Computed values

| Compound | Case | Theory | Remark | Gibbs energy barrier at 25 °C (largest rise from the reactants or any minimum reached first) [kJ/mol] |
|---|---|---|---|---|
| the aqueous cleavage of the Si-O bond of Si(OSi(OH)3)F2-OSi(OH)3 (a cluster model of SiO2) by H3PO4 | 3 further explicit waters, etchant at 1 mol/L, an alternative to the lowest path found, associative path | ωB97M-V/C-PCM//B3LYP-D4 | this method missed its lab check | 54.8 |